Calculated properties

Within DD-RSH-CAM, Re on Hf's site in HfSiO4 (I41/amd) is found to have a distance from the Re atom to its nearest neighbour, O (charge -3) of 2.17 Å and a displacement of the Re atom from the lattice site (charge -3) of 0.67 Å.